Task: estimate the MACE-MPA-0 (machine-learned potential) result for AlPd2Si2 in P-3m1.
Answer: lowest optical-branch frequency at the BZ center (negative for an imaginary mode) 57.12 cm⁻¹